Task: estimate the DFT-HSE06 result for a sheet of BiInBr6 (ε_biax = +2.4% in plane).
Answer: theoretical band gap 4.0 eV

Task: estimate the HSE06@PBE result for HfZrSnSe6 (#156).
Answer: theoretical smallest direct gap 1.699 eV